DFT results

We ran r²SCAN+rVV10 on α-cristobalite SiO2(101) with 4.9 NH2 per nm² and adsorbed SiH4 (molecularly adsorbed at 0.61 per nm²) (remark: the surface is metastable, as it has a lower form) and found that its d_min(Si_ads···N_surf), nonbonded is 3.29 Å and its maximum change in Si–H bond length upon adsorption is 0.012 Å.